| Crystal | System | Functional | Remark | Relative enthalpy at 298 K (vs. separated reactants) [kJ/mol] |
|---|---|---|---|---|
| the reactant complex of the gas-phase silylation ReCl5 + Si2H6 → Re(SiH3)Cl4 + SiH3Cl | triplet | PW6B95-D3(BJ)//ωB97X-D3(BJ) (ωB97X-V for some structures) | not checked against measurements; strong spin-orbit coupling is left out | -15.9 |
| the product complex of the gas-phase ligand exchange AlH(CH3)2 + Al(N(CH3)2)3 → AlH(N(CH3)2)(CH3) + Al(N(CH3)2)2(CH3) | singlet | r²SCAN-D4//ωB97X-D3(BJ) | not checked against measurements | -243.8 |
| reactant complex (RC) of the protolysis WO$_{2}$(CH$_{3}$O)Cl(g) + CH$_{3}$OH(g) → WO$_{2}$(CH$_{3}$O)$_{2}$(g) + HCl(g) | singlet spin state | PBE0-D3(BJ)//ωB97X-D3(BJ) | not checked against measurements | -49.7 |
| product complex of the gas-phase ligand exchange PtH(CH3)(cod) + AlH3 → PtH2(cod) + AlH2(CH3) | singlet; cod: 1,5-cyclooctadiene | PBE0-D3(BJ)//ωB97X-D3(BJ) | not checked against measurements | -174.4 |
| reactant complex of the gas-phase ligand exchange MoOCl3 + Al(N(CH3)2)3 → MoO(N(CH3)2)Cl2 + Al(N(CH3)2)2Cl | 2S+1 = 2 | PW6B95-D3(BJ)//ωB97X-D3(BJ) | not checked against measurements | -182.6 |
| the product complex of the gas-phase ligand exchange Co(Me-amd)2 + SiH2Cl2 → Co(Me-amd)Cl + SiH2ClN(C(CH3)(NCH3))(CH3) | quartet; Me-amd: N,N'-dimethylacetamidinate | r²SCAN-D4//ωB97X-D3(BJ) | not checked against measurements | -102.6 |
| post-reaction complex for the gas-phase ligand metathesis RhF$_{6}$ + BCl$_{3}$ → RhClF$_{5}$ + BCl$_{2}$F | S = 3/2 | ωB97M-V//ωB97X-D3(BJ) | not checked against measurements | -246.1 |
| product complex of the gas-phase abstraction Ir(Me-amd)(CO)2 + O → Ir(CH3NC(CH2)NCH3)(CO)2 + OH | triplet; Me-amd: N,N'-dimethylacetamidinate | PBE0-D3(BJ)//ωB97X-D3(BJ) | not checked against measurements | -140.8 |
| post-reaction complex for the gas-phase ligand metathesis SiHF$_{3}$ + AlH$_{3}$ → SiH$_{2}$F$_{2}$ + AlH$_{2}$F | singlet spin state | ωB97M-V//ωB97X-D3(BJ) | not checked against measurements | -80.5 |
| product complex of the gas-phase abstraction Mo((CH3)3CN)2Cl2 + SiH3 → Mo((CH3)3CN)2Cl + SiH3Cl | 2S+1 = 2 | PW6B95-D3(BJ)//ωB97X-D3(BJ) | not checked against measurements | -78.3 |
| intermediate of the gas-phase protolysis Ti(N(CH3)2)3Cp + HCOOH → Ti(N(CH3)2)2(HCOO)Cp + HN(CH3)2 | spin multiplicity 1, reacting bonds limited to the existing Ti-N and the new H-N | r²SCAN-D4//ωB97X-D3(BJ) | not checked against measurements | -58.7 |
| product complex of the gas-phase reaction MoO2Br2 + Si(OH)3(Si(OH)3) → MoO2(Si(OH)3)Br + SiBr(OH)3 | singlet; second reactant: a molecular model of an oxygen vacancy, which is an Si-Si bond; surface modeled: silica | PW6B95-D3(BJ)//ωB97X-D3(BJ) | not checked against measurements | -74.2 |
| gas-phase In(CH$_{3}$)Cl$_{2}$···Al(CH$_{3}$)$_{3}$ adduct formed prior to ligand exchange to In(CH$_{3}$)$_{2}$Cl and Al(CH$_{3}$)$_{2}$Cl | singlet spin state | r²SCAN-D4//ωB97X-D3(BJ) | not checked against measurements | -37.5 |
| pre-reactive complex for the protonolysis reaction RhCl3 + H2O2 → Rh(OOH)Cl2 + HCl in the gas phase | spin multiplicity 1 | ωB97M-V//ωB97X-D3(BJ) | not checked against measurements; a ground state's spin is unsure | -100.4 |
| reactant complex of the gas-phase abstraction Ru(EtCp)2 + F → Ru(cyclo[C(CH2CH2)CHCHCHCH])(EtCp) + HF | 2S+1 = 2 | ωB97M-V//ωB97X-D3(BJ) | not checked against measurements | -164.8 |
| gas-phase ScBr$_{3}$···SiCl$_{4}$ adduct formed prior to ligand exchange to ScBr$_{2}$Cl and SiBrCl$_{3}$ | singlet spin state | PW6B95-D3(BJ)//ωB97X-D3(BJ) | not checked against measurements | -55.1 |